DFT results

Task: estimate the PET-MAD-S 1.6 (machine-learned potential) result for monoclinic Rb2TeBr3ClI2 (Cm, No. 8).
Answer: cell volume per atom 38 Å³ per atom

Task: estimate the HSE result for beta-molybdenum disilicide.
Answer: calculated energy gap 0.6 eV

Q: What does GGA-PBEsol give for tetragonal CoAuSn4 (P4/mmm, No. 123)?
A: The electronic density of states near the Fermi level (within about 0.2 eV) is 0.469 states/eV per atom, the polycrystalline shear modulus in the Voigt-Reuss-Hill approximation is 24.77 GPa, the E_VRH is 68.00 GPa, the single-crystal elastic constant C11 is 125.0 GPa, the single-crystal elastic constant C12 is 78.33 GPa and the single-crystal elastic constant C13 is 66.80 GPa.

Task: estimate the PET-OMat-S (machine-learned potential) result for monoclinic Pt3AgCu8 (C2/m, No. 12).
Answer: polycrystalline shear modulus in the Voigt-Reuss-Hill approximation 53.22 GPa, E_VRH 143.9 GPa, VRH Poisson's ratio 0.352, polycrystalline longitudinal elastic wave velocity v_l 4.317 km/s, v_t (polycrystal) 2.065 km/s and elastic-constant Debye temperature T_D 291.7 K

Q: What does GGA-PBEsol give for Se substituting for Cl (1-fold site) in Rb2PdHg2Cl8 (C2/m) (1 in 16)?
A: The calculated largest E_g near the Fermi energy is 0.441 eV and the calculated energy separation between the highest filled and lowest empty states is 0.441 eV.

Q: What does GGA-PBEsol give for the (111) surface of MgPt3 (Pm-3m) (9.0 Å film)?
A: The surface energy σ is 1.8 J m-2.

Q: What does GGA-PBEsol give for a neutral missing Bi atom (v_{Bi}) (site 3 of 4) in tetragonal SrLa2Bi9 (P4/mmm, No. 123) (24-atom host supercell, chemical potentials taken from the elemental phases)?
A: The formation enthalpy is 1.0 eV.

Q: What does r²SCAN give for Fe substituting for Ni (4-fold site) in Ca2RhNi3Sb4 (C222) (1 in 9)?
A: The electronic density of states near the Fermi level (within about 0.4 eV) is 0.538 states/eV per atom, the spin polarisation of the electronic states near the Fermi level is -2.05 %, the total magnetization of the cell is 3.154 μ_B and the maximum local spin moment is 2.913 μ_B.

Task: estimate the r2SCAN-L result for the tetragonal Sc5Ru4Au(110) surface (P4/mmm, No. 123) (d_slab = 4.5 Å).
Answer: vacuum work function 3.3 eV

Task: estimate the GGA-PBEsol result for the tetragonal BaScAu(100) surface (P4/nmm, No. 129) (d_slab = 14.5 Å).
Answer: vacuum work function 2.6 eV

Task: estimate the HSEsol result for V2Se3 (P-1) (remark: not the ground state).
Answer: magnetic moment per atom 0.8 μB/atom

Q: What does PET-MAD-S 1.6 (machine-learned potential) give for Sn incorporated on the In sublattice (Sn_{In}) (next to 4 As) in tetragonal In5AlP4As2 (P-4m2, No. 115) (site fraction 1/20)?
A: The substitutional energy is 0.5 eV.

Task: estimate the r²SCAN result for a neutral missing Sn atom (v_{Sn}) in zincblende tin carbide (F-43m, No. 216) (32-atom supercell).
Answer: total magnetization of the cell 4.002 μ_B and maximum local spin moment 0.431 μ_B

Task: estimate the HSE12 result for the tetragonal SrBe2N2(100) surface (I4/mcm, No. 140) (d_slab = 11.2 Å).
Answer: calculated energy gap 3.1 eV

Q: What does GGA-PBEsol give for the (101) surface of PrCo2B2 (I4/mmm) (13.2 Å film)?
A: The mean nearest-neighbour distance is 2.125 Å, the slab thickness d between the centres of the outermost atoms is 11.99 Å and the separation of the closest pair of atoms is 1.883 Å.

Task: estimate the GGA-PBEsol result for orthorhombic Ti2NbB4 (Immm, No. 71).
Answer: bulk modulus K 254 GPa